Dissolved Mn in AuAl2 [Fm-3m] (rich limits set by the pure elements or spontaneous vacancies, ignoring other compounds) was studied in r²SCAN (remark: this method missed its lab check), where its activation energy for Al-vacancy-mediated diffusion at equilibrium under Au-rich conditions, referenced to the most stable site equals 2.22 eV and its equilibrium activation energy Q for diffusion via Al vacancies in the Al-rich limit, measured from its lowest-energy site equals 2.99 eV.
Dissolved Mn in PtAl2 [Fm-3m] (rich limits set by the pure elements or spontaneous vacancies, ignoring other compounds) was studied in r²SCAN (remark: this method missed its lab check), where its activation energy for Al-vacancy-mediated diffusion at equilibrium under Pt-rich conditions, referenced to the most stable site equals 2.05 eV and its equilibrium activation energy Q for diffusion via Al vacancies in the Al-rich limit, measured from its lowest-energy site equals 3.83 eV.